{"compound": "La5RhAg2", "space_group": "Pnma", "method": "r2SCAN meta-GGA", "number of electrons in occupied 5d states per La atom": 2.2, "La 5d-band center vs. EF (occupied states) [eV]": -1.48, "number of electrons in occupied 4f states per La atom": 0.1, "La 4f-band center vs. EF (occupied states) [eV]": -1.59, "number of electrons in occupied 4d states per Rh atom": 8.2, "Rh 4d-band center vs. EF (occupied states) [eV]": -2.97}
{"compound": "Mg(H2PO4)2·2H2O", "space_group": "P2_1/c", "method": "r2SCAN+rVV10", "number of electrons in occupied 1s states per H atom": 0.4, "occupied H 1s band center relative to the valence band maximum [eV]": -6.85, "number of electrons in occupied 3p states per P atom": 1.1, "occupied P 3p band center relative to the valence band maximum [eV]": -5.11, "number of electrons in occupied 2p states per O atom": 5.1, "occupied O 2p band center relative to the valence band maximum [eV]": -2.98}
{"compound": "PdGa6Ge2", "space_group": "P-62m", "method": "r2SCAN meta-GGA", "number of electrons in occupied 4s states per Ge atom": 1.3, "Ge 4s-band center vs. EF (occupied states) [eV]": -8.37, "number of electrons in occupied 4p states per Ge atom": 2.7, "Ge 4p-band center vs. EF (occupied states) [eV]": -3.78}
{"compound": "Sr4Rh2Ga3", "space_group": "C2/m", "method": "r2SCAN meta-GGA", "number of electrons in occupied 4d states per Rh atom": 8.6, "Rh 4d-band center vs. EF (occupied states) [eV]": -2.32, "number of electrons in occupied 4s states per Ga atom": 1.4, "Ga 4s-band center vs. EF (occupied states) [eV]": -6.22, "number of electrons in occupied 4p states per Ga atom": 2.6, "Ga 4p-band center vs. EF (occupied states) [eV]": -2.14}
{"compound": "SrSnVO5", "space_group": "C2/c", "method": "r2SCAN+U", "number of electrons in occupied 2p states per O atom": 5.0, "occupied O 2p band center relative to the valence band maximum [eV]": -4.19}
{"compound": "ordered TlHg0.5Cd0.5F3", "space_group": "C2/m", "method": "r2SCAN meta-GGA", "number of electrons in occupied 6s states per Tl atom": 1.9, "occupied Tl 6s band center relative to the valence band maximum [eV]": -1.94, "number of electrons in occupied 6p states per Tl atom": 0.4, "occupied Tl 6p band center relative to the valence band maximum [eV]": -2.71, "number of electrons in occupied 5d states per Hg atom": 9.9, "occupied Hg 5d band center relative to the valence band maximum [eV]": -4.03}
{"compound": "IrSbS", "space_group": "Pca21", "method": "r2SCAN meta-GGA", "number of electrons in occupied 3p states per S atom": 4.5, "occupied S 3p band center relative to the valence band maximum [eV]": -4.04}
{"compound": "Nb2VZn", "space_group": "P4/mmm", "method": "r2SCAN meta-GGA", "number of electrons in occupied 4d states per Nb atom": 4.5, "Nb 4d-band center vs. EF (occupied states) [eV]": -1.89, "number of electrons in occupied 3d states per V atom": 3.9, "V 3d-band center vs. EF (occupied states) [eV]": -1.31, "number of electrons in occupied 3d states per Zn atom": 9.9, "Zn 3d-band center vs. EF (occupied states) [eV]": -7.25}
{"compound": "VRuRh6", "space_group": "P4/mmm", "method": "r2SCAN meta-GGA", "number of electrons in occupied 3d states per V atom": 3.7, "V 3d-band center vs. EF (occupied states) [eV]": -2.34, "number of electrons in occupied 4d states per Ru atom": 7.1, "Ru 4d-band center vs. EF (occupied states) [eV]": -3.28, "number of electrons in occupied 4d states per Rh atom": 8.2, "Rh 4d-band center vs. EF (occupied states) [eV]": -3.23}
{"compound": "Sc6Fe2Bi", "space_group": "Immm", "method": "r2SCAN meta-GGA", "number of electrons in occupied 3d states per Sc atom": 1.9, "Sc 3d-band center vs. EF (occupied states) [eV]": -1.43, "number of electrons in occupied 3d states per Fe atom": 6.9, "Fe 3d-band center vs. EF (occupied states) [eV]": -2.25, "number of electrons in occupied 6s states per Bi atom": 1.7, "Bi 6s-band center vs. EF (occupied states) [eV]": -11.81}
{"compound": "Cs2SrH4", "space_group": "I4/mmm", "method": "r2SCAN+rVV10", "number of electrons in occupied 5p states per Cs atom": 6.0, "occupied Cs 5p band center relative to the valence band maximum [eV]": -7.99, "number of electrons in occupied 1s states per H atom": 1.6, "occupied H 1s band center relative to the valence band maximum [eV]": -0.75}
{"compound": "lithium fluoroborate (LiBF4)", "space_group": "P3_121", "method": "r2SCAN meta-GGA", "number of electrons in occupied 2p states per B atom": 0.8, "occupied B 2p band center relative to the valence band maximum [eV]": -4.07, "number of electrons in occupied 2p states per F atom": 5.6, "occupied F 2p band center relative to the valence band maximum [eV]": -1.76}
{"compound": "ZnMn2O4", "space_group": "I41/a", "method": "r2SCAN+U", "number of electrons in occupied 3d states per Zn atom": 9.9, "occupied Zn 3d band center relative to the valence band maximum [eV]": -5.56, "number of electrons in occupied 3d states per Mn atom": 4.9, "occupied Mn 3d band center relative to the valence band maximum [eV]": -3.93, "number of electrons in occupied 2p states per O atom": 5.2, "occupied O 2p band center relative to the valence band maximum [eV]": -4.03}
{"compound": "Mg4ZrZn5", "space_group": "P4/mmm", "method": "r2SCAN meta-GGA", "number of electrons in occupied 4d states per Zr atom": 3.7, "Zr 4d-band center vs. EF (occupied states) [eV]": -1.70, "number of electrons in occupied 3d states per Zn atom": 10, "Zn 3d-band center vs. EF (occupied states) [eV]": -7.64}
{"compound": "K2LaAcS4", "space_group": "P2/m", "method": "r2SCAN+rVV10", "number of electrons in occupied 5f states per Ac atom": 0.5, "occupied Ac 5f band center relative to the valence band maximum [eV]": -1.62, "number of electrons in occupied 3p states per S atom": 4.9, "occupied S 3p band center relative to the valence band maximum [eV]": -0.86}
{"compound": "V2Ag3Sb4", "space_group": "P63/mmc", "method": "r2SCAN meta-GGA", "number of electrons in occupied 5p states per Sb atom": 3.6, "Sb 5p-band center vs. EF (occupied states) [eV]": -3.16}
{"compound": "Tl4Ce3YS8", "space_group": "R-3m", "method": "r2SCAN+rVV10", "number of electrons in occupied 4d states per Y atom": 1.7, "number of electrons in occupied 3p states per S atom": 4.6, "occupied S 3p band center relative to the valence band maximum [eV]": -3.24}
{"compound": "La3Ag8Al3", "space_group": "C2/m", "method": "r2SCAN meta-GGA", "number of electrons in occupied 3p states per Al atom": 2.5, "Al 3p-band center vs. EF (occupied states) [eV]": -2.33}
{"compound": "CaTiN2", "space_group": "Pmmn", "method": "r2SCAN meta-GGA", "number of electrons in occupied 3d states per Ti atom": 2.3, "occupied Ti 3d band center relative to the valence band maximum [eV]": -2.98, "number of electrons in occupied 2p states per N atom": 4.4, "occupied N 2p band center relative to the valence band maximum [eV]": -2.36}
{"compound": "Ca2Pd3SnGe4", "space_group": "P-4m2", "method": "r2SCAN meta-GGA", "number of electrons in occupied 4d states per Pd atom": 9.3, "Pd 4d-band center vs. EF (occupied states) [eV]": -3.54, "number of electrons in occupied 5s states per Sn atom": 1.3, "Sn 5s-band center vs. EF (occupied states) [eV]": -8.14, "number of electrons in occupied 5p states per Sn atom": 2.6, "Sn 5p-band center vs. EF (occupied states) [eV]": -4.26}
{"compound": "MnInZrS3", "space_group": "Cmcm", "method": "r2SCAN meta-GGA", "number of electrons in occupied 3d states per Mn atom": 5.5, "Mn 3d-band center vs. EF (occupied states) [eV]": -3.48, "number of electrons in occupied 5s states per In atom": 1.8, "In 5s-band center vs. EF (occupied states) [eV]": -4.26, "number of electrons in occupied 5p states per In atom": 1.0, "number of electrons in occupied 4d states per Zr atom": 2.9}
{"compound": "Y6Al3S14", "space_group": "P3", "method": "r2SCAN meta-GGA", "number of electrons in occupied 4d states per Y atom": 1.7, "number of electrons in occupied 3p states per Al atom": 1.6, "number of electrons in occupied 3p states per S atom": 4.7, "S 3p-band center vs. EF (occupied states) [eV]": -2.11}
{"compound": "Cu6I5Cl", "space_group": "P3m1", "method": "r2SCAN+rVV10", "number of electrons in occupied 3d states per Cu atom": 9.9, "occupied Cu 3d band center relative to the valence band maximum [eV]": -1.80, "number of electrons in occupied 5p states per I atom": 5.4, "occupied I 5p band center relative to the valence band maximum [eV]": -3.59, "number of electrons in occupied 3p states per Cl atom": 5.6, "occupied Cl 3p band center relative to the valence band maximum [eV]": -5.01}
{"compound": "Ti2FeRh", "space_group": "P4/mmm", "method": "r2SCAN meta-GGA", "number of electrons in occupied 3d states per Ti atom": 2.8, "Ti 3d-band center vs. EF (occupied states) [eV]": -2.44, "number of electrons in occupied 3d states per Fe atom": 6.9, "Fe 3d-band center vs. EF (occupied states) [eV]": -2.06, "number of electrons in occupied 4d states per Rh atom": 8.3, "Rh 4d-band center vs. EF (occupied states) [eV]": -3.81}